First-principles data

With HISS, we obtain for an O vacancy with added 2 H near the interface of amorphous SiO2 on amorphous InGaZnO4 (model 2) (1.2 Å into the amorphous InGaZnO4 from interface 1) (remark: one site in one model; the passivant doesn't stay bonded at the defect; the defect moves or rebonds away from this site; an unsure charge correction; not checked against measurements) a binding energy (positive if bound) relative to 2 free H atoms (Fermi level at the CBM of amorphous InGaZnO4) of 4.85 eV. Calculations on CFC(O)CCO* on Cu(111) with r2SCAN+rVV10//rev-vdW-DF2 (remark: the same calculation in rev-vdW-DF2 missed its lab check) yield a formation energy (against H2O(g), CH4(g), HF(g) and H2(g)) of 9.30 eV. With r2SCAN with semicore states, we obtain for an O atom (bonded to 3 Ga at 1.86 to 1.91 Å) in amorphous Ga2O3 (a-Ga2O3) (non-defective cell, melt-quench realization 3) (remark: such values missed their lab check; a learned potential made the glass) a quadrupole coupling C_Q of ¹⁷O of 6.43 MHz. Calculations on Tb-doped polar orthorhombic HfO2 (Pca2₁) with Tb on 12.5% of cation sites and charge-compensating vacancies on 3.12% of O sites (fully relaxed, single Hf28Tb4O62 SQS) with r2SCAN+rVV10 yield a density of 10.116 g/cm³ and an effective polar phonon frequency of 289 cm-1. Calculations on the saddle point for the gas-phase SiH2Cl2 + Si2H6 → SiH3SiHCl2 + SiH4 silylation reaction (singlet pathway) with ωB97X-D3(BJ) yield a Si-H distance (forming bond) of 1.74 Å and a Si-H Mayer bond order (forming bond) of 0.36. With r2SCAN on HSE06 geometries, we obtain for a Cr interstitial in diamond cubic Si (space group Fd-3m, no. 227) (charge +1, spin 5/2, about Td symmetry, nucleus: Si with 4 Si at 2.33 to 2.35 Å, 4.8 Å from the atom with the most spin, mean of 4 alike) (remark: the isotropic part lacks core polarization) an isotropic ²⁹Si hyperfine coupling a of -3.69 MHz and an axial ²⁹Si hyperfine coupling b (A∥ = a + 2b) of -0.27 MHz. With r2SCAN with semicore states, we obtain for a Ga atom (bonded to 5 O at 1.87 to 2.15 Å) in amorphous multicomponent oxide with In, Ga and Zn cations in a mole ratio of 1:4:1 (non-defective cell, melt-quench realization 1) (remark: such values missed their lab check; a learned potential made the glass) a quadrupole coupling C_Q of ⁷¹Ga of 16.2 MHz. Calculations on the metathesis reaction HfCl4 + SiH2I2 → HfCl3I + SiH2ClI in the gas phase with ωB97X-D3(BJ) yield a Hf-Cl distance (reacting bond in the first reactant) of 2.31 Å, a Hf-Cl Mayer bond order (reacting bond in the first reactant) of 1.17, a Hirshfeld charge on the Hf in the first reactant of 0.66 e, a Si-I distance (reacting bond in the second reactant) of 2.41 Å, a Si-I Mayer bond order (reacting bond in the second reactant) of 1.18 and a Hirshfeld charge on the Si in the second reactant of 0.24 e. With r2SCAN+rVV10, we obtain for a shorted capacitor of tetragonal (P4mm) PbTiO3 (001) between SrO-ended SrRuO3(001) electrodes (17 cation planes thick, ending in TiO2, cubic perovskite SrRuO3 strained to fit the film, abrupt single-domain model, with Zr in place of all the outermost cations at its top interface, polarized toward the top interface, planes counted from the interface that the polarization points away from) (remark: not checked against measurements) a density of states at the Fermi level in cation plane 1 of 0.012 per eV per cation, a density of states at the Fermi level in cation plane 2 of 0.0028 per eV per cation, a density of states at the Fermi level in cation plane 3 of 0.00031 per eV per cation, a density of states at the Fermi level in cation plane 4 of 0.00012 per eV per cation, a density of states at the Fermi level in cation plane 5 of 1.4e-05 per eV per cation and a density of states at the Fermi level in cation plane 6 of 4.2e-06 per eV per cation. With r2SCAN-D4//ωB97X-D3(BJ), we obtain for the gas-phase reaction HfCpCl3 + cyclo[CH2SiH2CH2SiH2] → Hf(CH2SiH2CH2SiH2Cl)CpCl2 (second reactant: a molecular model of a carbosilane ring of two Si; surface modeled: a low-k organosilicate) (remark: not checked against measurements) a reaction enthalpy at 298 K of -5.6 kJ/mol. Calculations on a surface N atom (bonded to H and Si, and to Si of the adsorbate; donating an H bond to N; 0.1 Å above the adsorbate-free surface's top heavy atom) beside the adsorbed product of the step N-H* + SiH(NMe2)3 → N-SiH(NMe2)2* + HNMe2 on (0001) face of beta-Si3N4 bearing 6.0 NH2 and 6.0 NH species per square nanometre (at a coverage of 0.67/nm²) with r2SCAN+rVV10 (remark: the product may have lower forms) yield a bond length N-H of 1.02 Å, a bond length N-Si of 1.73 Å, a bond length N-Si (to the adsorbate) of 1.71 Å and a hydrogen-bond length from H to its acceptor (donated to N) of 2.13 Å. Calculations on a single gas-phase pair of neutral Mg and I atoms (pair energy minus the sum of the isolated-atom energies, lowest state found) with scalar-relativistic PBE0 (remark: not checked against measurements) yield an interaction energy (0.5 Å apart) of 1213.6 eV, an interaction energy (0.6 Å apart) of 716.6 eV, an interaction energy (0.7 Å apart) of 446.0 eV, an interaction energy (0.8 Å apart) of 275.9 eV, an interaction energy (0.9 Å apart) of 172.9 eV and an interaction energy (1 Å apart) of 111.8 eV. With r2SCAN+rVV10//rev-vdW-DF2, we obtain for the reaction H2* + I* → HI* + H* on Mo(110) (remark: not checked against measurements) a reaction energy (each species adsorbed separately) of 1.53 eV. Calculations on the reaction N2(g) → N2* (addition to dangling bonds; one N atom bonds to each site) at an atom of a step's edge and a top atom bonded to it (bare Si and bare C) on otherwise H-terminated 4H-SiC(000-1) with bilayer steps (2.62 nm² supercell) with transition-state theory on r2SCAN+rVV10 (remark: this method missed its lab check on barriers) yield a log10 of the rate of crossing the barrier in s⁻¹ (from the gas at 1 Torr, per free site, 1100 °C) of -1.9, a log10 of the rate of crossing the barrier in s⁻¹ (from the gas at 1 Torr, per free site, 1350 °C) of -1.2 and a log10 of the rate of crossing the barrier in s⁻¹ (from the gas at 1 Torr, per free site, 1600 °C) of -0.7. With r2SCAN+rVV10//rev-vdW-DF2, we obtain for the reaction Ru(PF3)5(g) + 5/3 O3(g) → Ru(s) + 5 POF3(g) (remark: this method missed its lab check, putting depositions too far uphill) an electronic reaction energy of -15.12 eV, a reaction free energy with each gas at 1 bar (200 °C) of -16.60 eV, a reaction free energy with each gas at 1 bar (300 °C) of -16.90 eV and a reaction free energy with each gas at 1 bar (400 °C) of -17.18 eV. Calculations on substitutional C on the Sn site in rutile SnO2 (space group P42/mnm, no. 136) with r2SCAN (remark: the spin is unsure) yield a unpaired electrons (charge +1) of 1, a unpaired electrons (charge 0) of 0.0 and a local moment on the C atom (charge +1, in its PAW sphere) of 0.00 μB.